| Formula | Symmetry | Functional | Result |
|---|---|---|---|
| monoclinic SrGa4O7 | #15 | HSE06 | theoretical minimum direct band gap 4.36 eV |
| triclinic Tl2WO6 | #2 | HSE06 | theoretical minimum direct band gap 2.30 eV; ρ 9.48 g/cm³; energy relative to competing phases 14 meV per atom |